Computed values

Formula; Symmetry; Case; Theory; Result
C2H2BrN3Zn; P21/c; CB electrons; HSE06 + spin-orbit coupling; "300 K Seebeck coefficient when doped to 1e+18 carriers per cubic centimeter -673 μV K⁻¹; 300 K Seebeck coefficient when doped to 1e+19 carriers per cubic centimeter -475 μV K⁻¹; 300 K Seebeck coefficient when doped to 1e+20 carriers per cubic centimeter -280 μV K⁻¹; 300 K Seebeck coefficient when doped to 1e+21 carriers per cubic centimeter -103 μV K⁻¹"
BaMoO3; C2221; -; r2SCAN+U and PBEsol+U; "C11 189 GPa; C12 82.4 GPa; C13 52.0 GPa; C22 191 GPa; C23 71.1 GPa; C33 124 GPa"